Computed values

| compound | space group | system | functional | true shear stress at a shear strain of 21% [GPa] | true shear stress at a shear strain of 24.5% [GPa] | true shear stress at a shear strain of 28% [GPa] | true shear stress at a shear strain of 31.5% [GPa] | true shear stress at a shear strain of 35% [GPa] | true shear stress at a shear strain of 38.5% [GPa] |
|---|---|---|---|---|---|---|---|---|---|
| InP | F-43m | ordered Al-for-In substitution (1 per 8 In sites), neutral In7AlP8 cell of symmetry F-43m, in shear on (111) along [11-2], other stresses relaxed | GGA-PBEsol | 3.60 | 3.86 | 4.04 | 4.12 | 4.10 | 3.92 |